Within HSE06, TlGeClF2 (space group #11) is found to have a calculated Eg of 4.3 eV.
Within r²SCAN+rVV10, K2SiTe3 (space group #11) is found to have a calculated Eg of 0.0 eV.
Within HSE06, NbO2I (space group #99) is found to have a calculated Eg of 1.9 eV.
Within DD-r²SCANH with spin-orbit coupling, CdBe(SCN)4 (space group #5) is found to have a calculated Eg of 7.3 eV.
Zn2SiSe4 (space group #82) was studied in HSE06, where its calculated Eg equals 2.8 eV.
Be3Si2B2O10 (space group Pbcn) was studied in HSE06, where its calculated Eg equals 8.1 eV.
Within HSE06, BaTe (space group #63) is found to have a calculated Eg of 2.0 eV.
rhombohedral SbI3 (space group R-3) was studied in HSE06, where its calculated Eg equals 2.6 eV. In the lab, it shows a band gap of 2.3 eV.
Within evGW0, CaMgTi2O6 (space group #146) is found to have a calculated Eg of 5.9 eV.
CaSnSiS4 (space group Pnma) was studied in HSE06, where its calculated Eg equals 3.2 eV.
Within r2SCAN, β1-NiZn (space group #123) is found to have a calculated Eg of 0.0 eV.
Bi2WSiO8 (space group I-4) was studied in HSE06, where its calculated Eg equals 3.3 eV.
Within r²SCAN+rVV10, Ag2Cd5In4Se12 (space group P21) is found to have a calculated Eg of 1.0 eV.
KTlSe (space group #129) was studied in HSE06, where its calculated Eg equals 2.2 eV.
Within r2SCAN, Mg2Au2Sn (space group #164) is found to have a calculated Eg of 0.0 eV.
Within HSE06, Cs4AuBi3 (space group P21) is found to have a calculated Eg of 0.9 eV.
Within r²SCAN+rVV10, K2ZrS3 (space group #15) is found to have a calculated Eg of 2.0 eV.
Mg2Cu3Zn (space group #166) was studied in r2SCAN, where its calculated Eg equals 0.0 eV.
Within HSE06, NaTlS2O6 (space group #160) is found to have a calculated Eg of 5.8 eV.
Within PBEsol, BaGaAl3 (space group #107) is found to have a calculated Eg of 0.0 eV.
PdBrCl (space group #14) was studied in DD-r²SCANH with spin-orbit coupling, where its calculated Eg equals 2.1 eV.
BeGa2O4 (space group #227) was studied in DD-r²SCANH with spin-orbit coupling, where its calculated Eg equals 7.4 eV.
Ba2VN3 (space group #64) was studied in HSE06, where its calculated Eg equals 2.4 eV.
ordered MoSe1.5S0.5 (space group #156) was studied in HSE06, where its calculated Eg equals 1.2 eV.
Within HSE06, Tl2TeCl6 (space group #225) is found to have a calculated Eg of 3.2 eV.
Within HSE06, thoreaulite (SnTa2O6) is found to have a calculated Eg of 3.0 eV.
KTi3NbO9 (space group Pmn21) was studied in r2SCAN, where its calculated Eg equals 3.1 eV.
Within HSE06, Na4SrP2 (space group #166) is found to have a calculated Eg of 1.6 eV.
Within HSE06, CsLuCdSe3 (space group #63) is found to have a calculated Eg of 3.1 eV.
Within optB86b-vdW, PbPtI6 (space group #149) is found to have a calculated Eg of 0.6 eV.
Within HSE06, Ba2ZnAs2 (space group #72) is found to have a calculated Eg of 1.2 eV.
Ba2ThSnO6 (space group #12) was studied in DD-r²SCANH with spin-orbit coupling, where its calculated Eg equals 6.6 eV.